First-principles data

Within B3LYP-D4/C-PCM with 12 explicit outer waters, the [Ga(N2H5)(OH)(H2O)4]³⁺ complex in water (octahedral, singlet, ligand bound by 1 amine N, protonated at amine N; ligand, in any protonation state: hydrazine) is found to have a mean bond length from Ga to the ligand's amine N of 2.134 Å, a mean bond length from Ga to hydroxide of 1.914 Å, a mean bond length from Ga to water of 2.027 Å, a number of hydrogen bonds donated to the outer waters of 12 and a number of hydrogen bonds accepted from the outer waters of 3. Within B3LYP-D4/C-PCM with 12 explicit outer waters, aqueous [Ga(C2H7NO)(OH)(H2O)3]²⁺ (octahedral, singlet, ligand bound by 1 alcohol OH and 1 amine N, protonated at coordinated alcohol O; ligand, in any protonation state: ethanolamine) is found to have a mean bond length from Ga to the ligand's amine N of 2.073 Å, a mean bond length from Ga to the ligand's alcohol OH of 2.083 Å, a mean bond length from Ga to hydroxide of 1.907 Å, a mean bond length from Ga to water of 2.024 Å, a number of hydrogen bonds donated to the outer waters of 8 and a number of hydrogen bonds accepted from the outer waters of 2.